Simulation summary

formula; space group; case; functional; remark; result
Nb2V3Pt; Cmmm; -; SG4; -; D(E) averaged from about 0.2 eV below to about 0.2 eV above EF 0.892 states/eV per atom
Ni2Ag2In5Bi; P3m1; +1.5% biaxial strain in the (0001) plane; HSE; doubtful; D(E) averaged from about 0.2 eV below to about 0.2 eV above EF 0.329 states/eV per atom
Zr3CrAl2C2; P3m1; using the Ta3CrAl2C2 cell parameters; r²SCAN; -; D(E) averaged from about 0.2 eV below to about 0.2 eV above EF 0.440 states/eV per atom
Fe2Pd3Ni3; Pmmm; -; HSE; -; "D(E) averaged from about 0.2 eV below to about 0.2 eV above EF 0.244 states/eV per atom; spin polarization ratio near the Fermi energy -22.99 %; max. atomic spin moment ms 3.656 μ_B"
MoTa2Se3Te3; P3m1; -; LDA; -; D(E) averaged from about 0.2 eV below to about 0.2 eV above EF 0.526 states/eV per atom
Mn6BSi2; P-62m; NM calculation; LDA; -; D(E) averaged from about 0.2 eV below to about 0.2 eV above EF 1.703 states/eV per atom
MnFeNi4Ga2; P4/mmm; +3% strain along [001], no Poisson relaxation; r²SCAN; -; "D(E) averaged from about 0.2 eV below to about 0.2 eV above EF 0.347 states/eV per atom; spin polarization ratio near the Fermi energy 2.97 %; max. atomic spin moment ms 3.787 μ_B; uniaxial stress (+ tensile, − compressive) 5.887 GPa"
Nb3GaN; Cmcm; -; HSE; -; "D(E) averaged from about 0.2 eV below to about 0.2 eV above EF 0.395 states/eV per atom; shear modulus (VRH average) 102.0 GPa; Hill-averaged Young's modulus 266.2 GPa; Poisson's ratio from the Hill-averaged bulk and shear moduli 0.305; longitudinal wave speed cL in a polycrystal 6.579 km s⁻¹; polycrystalline transverse sound velocity 3.485 km s⁻¹"
Ti3GeO; Pm-3m; -; AM05; -; "D(E) averaged from about 0.2 eV below to about 0.2 eV above EF 1.520 states/eV per atom; spin polarization ratio near the Fermi energy 6.65 %; max. atomic spin moment ms 0.230 μ_B"
Sc2Rh4Ag2B; I4/mmm; -; r2SCAN+SOC; -; D(E) averaged from about 0.2 eV below to about 0.2 eV above EF 0.270 states/eV per atom
Cu3InS6; Cmmm; -; GGA-PBEsol; -; D(E) averaged from about 0.2 eV below to about 0.2 eV above EF 0.687 states/eV per atom
Mo3Nb; Cmcm; -; r²SCAN; doubtful; D(E) averaged from about 0.2 eV below to about 0.2 eV above EF 0.451 states/eV per atom
Hf2ZrTiN4; C2/m; biaxial ε∥ = -3%, (100) plane; GGA-PBEsol; -; "D(E) averaged from about 0.2 eV below to about 0.2 eV above EF 0.335 states/eV per atom; energy difference ΔE with respect to the unstrained lattice 32.27 meV per atom; mean in-plane stress σ∥ (positive = tensile) -16.22 GPa"
Co4Al3Si; R3; shear strain of +3.6% between the [1-100] and [0001] directions; r2SCAN+rVV10; -; "D(E) averaged from about 0.2 eV below to about 0.2 eV above EF 0.746 states/eV per atom; energy difference ΔE with respect to the unstrained lattice 5.009 meV per atom; τ_shear 3.868 GPa"
Al; P6/mmm; -; HSE; -; D(E) averaged from about 0.2 eV below to about 0.2 eV above EF 0.439 states/eV per atom
ZrCoGe2; P4/nmm; -; r²SCAN; -; D(E) averaged from about 0.2 eV below to about 0.2 eV above EF 0.458 states/eV per atom